| Formula | System | Method | Remark | Result |
|---|---|---|---|---|
| gas-phase ligand-exchange TS for TaCl₅ + SiH₂I₂ → TaCl₄I + SiH₂ClI | on the singlet surface | ωB97X-D3(BJ) | - | absolute frequency of the imaginary mode 118 cm-1; Hirshfeld charge of the first reactant fragment -0.03 e |
| the transition state of the gas-phase reaction HfCpCl3 + B(OH)(OSiH3)2 → Hf(OB(OSiH3)2)Cl3 + CpH | singlet path; second reactant: a molecular model of boron's hydroxyl; surface modeled: silica | ωB97X-D3(BJ) | another of the model's groups binds in the highest saddle, which may lie too low | absolute frequency of the imaginary mode 1369 cm-1; hafnium–oxygen interatomic distance for the additional bond joining the reactants 2.33 Å; Mayer bond order (MBO) of the additional Hf–O bond linking the reactants 0.29; carbon–hydrogen interatomic distance for the additional bond joining the reactants 1.76 Å; Mayer bond order (MBO) of the additional C–H bond linking the reactants 0.17; Hirshfeld charge of the first reactant fragment -0.05 e |
| gas-phase ligand-exchange TS for WOCl₄ + SiH₂Cl₂ → WH(O)Cl₃ + SiHCl₃ | on the singlet surface | ωB97X-D3(BJ) | - | absolute frequency of the imaginary mode 57 cm-1; tungsten–silicon interatomic distance for the additional bond joining the reactants 3.09 Å; Mayer bond order (MBO) of the additional W–Si bond linking the reactants 0.17; Hirshfeld charge of the first reactant fragment 0.07 e |
| transition state of the gas-phase abstraction Ni(tmeda)Cl2 + H → Ni(CH3N(CH2)CH2CH2N(CH3)CH3)Cl2 + H2 | doublet path; tmeda: tetramethylethylenediamine | ωB97X-D3(BJ) | spin-contaminated | absolute frequency of the imaginary mode 1542 cm-1; nickel–hydrogen interatomic distance for the additional bond joining the reactants 1.49 Å; Mayer bond order (MBO) of the additional Ni–H bond linking the reactants 0.51; Hirshfeld charge of the first reactant fragment -0.04 e; spin density summed over the first reactant's atoms 1.05 |
| first-order saddle point along the gas-phase oxidative-addition pathway from RhCl(CO) + N₂H₄ to Rh(NH₂)₂Cl(CO) | on the singlet surface | ωB97X-D3(BJ) | spin-contaminated | absolute frequency of the imaginary mode 904 cm-1; Hirshfeld charge of the first reactant fragment -0.09 e; magnitude of the net spin population on the first reactant's atoms 0.44 |
| transition state of the gas-phase oxygen transfer CoCp(CO) + N2O → CoOCp(CO) + N2 | triplet pathway, step 2 of 2 | ωB97X-D3(BJ) | - | absolute frequency of the imaginary mode 561 cm-1; Hirshfeld charge of the first reactant fragment 0.32 e; spin density summed over the first reactant's atoms 1.04 |
| gas-phase addition TS for MoO₂I₂ + H₂ → MoH(O)(OH)I₂ | on the singlet surface | ωB97X-D3(BJ) | - | absolute frequency of the imaginary mode 1710 cm-1; molybdenum–hydrogen interatomic distance for the additional bond joining the reactants 1.85 Å; Mayer bond order (MBO) of the additional Mo–H bond linking the reactants 0.25; Hirshfeld charge of the first reactant fragment -0.09 e |
| transition state of the gas-phase reaction NH3 + Si(OH)3(Si(OH)3) → SiH(OH)3 + Si(OH)3(NH2) | singlet path, step 1 of 2; second reactant: a molecular model of an oxygen vacancy, which is an Si-Si bond; surface modeled: silica | ωB97X-D3(BJ) | another of the model's groups binds in the highest saddle, which may lie too low | absolute frequency of the imaginary mode 129 cm-1; hydrogen–oxygen interatomic distance for the additional bond joining the reactants 1.72 Å; Mayer bond order (MBO) of the additional H–O bond linking the reactants 0.13; Hirshfeld charge of the first reactant fragment 0.36 e |
| transition state of the gas-phase reaction Si(CH3)2(N(CH3)2)2 + HOSiH2OSiH2OH → Si(CH3)2(N(CH3)2)(OSiH2OSiH2OH) + HN(CH3)2 | singlet path; second reactant: a molecular model of a pair of neighbouring silanols; surface modeled: silica | ωB97X-D3(BJ) | - | absolute frequency of the imaginary mode 114 cm-1; Hirshfeld charge of the first reactant fragment 0.38 e |
| the transition state of the gas-phase oxidative addition Ru(dmbd)(CO)2 + CH4 → RuH(dmbd)(CH3)(CO)2 | singlet path, step 2 of 2; dmbd: 2,3-dimethylbutadiene | ωB97X-D3(BJ) | - | absolute frequency of the imaginary mode 746 cm-1; Hirshfeld charge of the first reactant fragment 0.11 e |
| gas-phase ligand-exchange TS for IrF₆ + Al(CH₃)₂Cl → IrClF₅ + Al(CH₃)₂F | quartet path | ωB97X-D3(BJ) | - | absolute frequency of the imaginary mode 150 cm-1; Hirshfeld charge of the first reactant fragment -0.43 e; spin density summed over the first reactant's atoms 2.01 |
| transition state of the gas-phase oxidative addition Ir(acac) + SiH2Cl2 → Ir(SiH2Cl)(acac)Cl | singlet path; acac: acetylacetonate | ωB97X-D3(BJ) | - | absolute frequency of the imaginary mode 35 cm-1; Hirshfeld charge of the first reactant fragment -0.15 e |
| gas-phase ligand-exchange TS for IrF₆ + SiCl₄ → IrClF₅ + SiCl₃F | quartet path, step 1 of 2 | ωB97X-D3(BJ) | - | absolute frequency of the imaginary mode 259 cm-1; fluorine–chlorine interatomic distance for the additional bond joining the reactants 2.33 Å; Mayer bond order (MBO) of the additional F–Cl bond linking the reactants 0.26; Hirshfeld charge of the first reactant fragment -0.30 e; spin density summed over the first reactant's atoms 2.40 |
| the transition state of the gas-phase ligand exchange Ir(acac)(cod) + Si2H6 → IrH(cod) + CH3C(O)CHC(CH3)OSiH2SiH3 | singlet path, step 1 of 2; acac: acetylacetonate, cod: 1,5-cyclooctadiene | ωB97X-D3(BJ) | - | absolute frequency of the imaginary mode 44 cm-1; iridium–silicon interatomic distance for the additional bond joining the reactants 3.07 Å; Mayer bond order (MBO) of the additional Ir–Si bond linking the reactants 0.14; Hirshfeld charge of the first reactant fragment 0.04 e |
| transition state of the gas-phase reaction Ru(C2H5)Cp(CO)2 + SiCl(OSiH3)3 → RuCpCl(CO)2 + Si(OSiH3)3(CH2CH3) | singlet path, step 2 of 2; second reactant: a molecular model of a chloride; surface modeled: silica | ωB97X-D3(BJ) | - | absolute frequency of the imaginary mode 98 cm-1; Hirshfeld charge of the first reactant fragment 0.51 e |
| gas-phase protonolysis TS for SiCl₄ + HI → SiCl₃I + HCl | on the singlet surface | ωB97X-D3(BJ) | - | absolute frequency of the imaginary mode 434 cm-1; Hirshfeld charge of the first reactant fragment 0.02 e |
| transition state of the gas-phase oxidative addition Ru(dmbd)(CO)2 + H2 → RuH2(dmbd)(CO)2 | singlet path, step 2 of 2; dmbd: 2,3-dimethylbutadiene | ωB97X-D3(BJ) | - | absolute frequency of the imaginary mode 58 cm-1; Hirshfeld charge of the first reactant fragment 0.12 e |
| gas-phase protonolysis TS for InCl₃ + HCOOH → In(HCOO)Cl₂ + HCl | on the singlet surface | ωB97X-D3(BJ) | - | absolute frequency of the imaginary mode 124 cm-1; Hirshfeld charge of the first reactant fragment 0.13 e |
| transition state of the gas-phase reaction Mo(cyclo[CH2CHCHCHCHCHCH])(CO)2 + Si(OH)2(OSiH3)2 → MoH(cyclo[CH2CHCHCHCHCHCH])(OSi(OH)(OSiH3)2)(CO)2 | singlet path; second reactant: a molecular model of a geminal silanol; surface modeled: silica | ωB97X-D3(BJ) | - | absolute frequency of the imaginary mode 1154 cm-1; carbon–hydrogen interatomic distance for the additional bond joining the reactants 1.79 Å; Mayer bond order (MBO) of the additional C–H bond linking the reactants 0.13; Hirshfeld charge of the first reactant fragment 0.26 e |
| transition state of the gas-phase reaction Si(CH3)3(NHSi(CH3)3) + cyclo[NHSiH2NHSiH2] → Si(CH3)3(cyclo[NSiH2NHSiH2]) + Si(CH3)3(NH2) | singlet path; second reactant: a molecular model of a silazane ring of two Si; surface modeled: silicon nitride | ωB97X-D3(BJ) | - | absolute frequency of the imaginary mode 233 cm-1; Hirshfeld charge of the first reactant fragment 0.33 e |
| first-order saddle point along the gas-phase oxidative-addition pathway from Co(CO)₃ + CH₃CH₂I to Co(C₂H₅)I(CO)₃ | doublet pathway | ωB97X-D3(BJ) | - | absolute frequency of the imaginary mode 374 cm-1; Hirshfeld charge of the first reactant fragment -0.05 e; spin density summed over the first reactant's atoms 0.61 |
| transition state of the gas-phase reaction Hf(CH3)2Cp2 + SiH(NH2)3 → HfH(CH3)Cp2 + Si(CH3)(NH2)3 | singlet path; second reactant: a molecular model of a hydride on nitride; surface modeled: silicon nitride | ωB97X-D3(BJ) | - | absolute frequency of the imaginary mode 66 cm-1; hafnium–silicon interatomic distance for the additional bond joining the reactants 3.28 Å; Mayer bond order (MBO) of the additional Hf–Si bond linking the reactants 0.24; Hirshfeld charge of the first reactant fragment 0.19 e |
| transition state of the gas-phase ligand exchange Pt(MeCp)(CH3)3 + AlH3 → PtH(MeCp)(CH3)2 + AlH2(CH3) | spin multiplicity 1, reaction step 1/2 | ωB97X-D3(BJ) | - | absolute frequency of the imaginary mode 330 cm-1; platinum–aluminum interatomic distance for the additional bond joining the reactants 2.81 Å; Mayer bond order (MBO) of the additional Pt–Al bond linking the reactants 0.21; Hirshfeld charge of the first reactant fragment 0.24 e |
| transition state of the gas-phase oxidative addition MoCp(CO)(NO) + H2O → MoHCp(OH)(CO)(NO) | on the singlet surface | ωB97X-D3(BJ) | - | absolute frequency of the imaginary mode 1267 cm-1; carbon–hydrogen interatomic distance for the additional bond joining the reactants 1.68 Å; Mayer bond order (MBO) of the additional C–H bond linking the reactants 0.23; Hirshfeld charge of the first reactant fragment 0.14 e |